{"formula": "VMnFeSn", "sg": "F-43m", "xc": "PET-OMat-S (machine-learned potential)", "G_VRH [GPa]": 89.73, "modulus of elasticity (Hill average) [GPa]": 234.1, "C11 [GPa]": 311.9, "C12 [GPa]": 143.4, "C44 [GPa]": 93.60, "Voigt-Reuss-Hill Poisson ratio ν_VRH": 0.304}
{"formula": "GaAl3As3Sb", "sg": "P3m1", "case": "(0001) plane strained biaxially by +1.2%", "xc": "vdW-DF3-opt1", "remark": "doubtful: the gap is so narrow that the bands may be crossed or inverted", "calculated minimum direct energy gap [eV]": 0.039}
{"formula": "Ba2SrSb2", "sg": "P-3m1", "xc": "DFT-r2SCAN", "average electron effective mass [m₀]": 0.40}
{"formula": "Fe4Ir", "sg": "I4/m", "case": "[110] axis strained uniaxially by +2%", "xc": "DFT-HSE06", "net spin moment [μB/atom]": 2.61}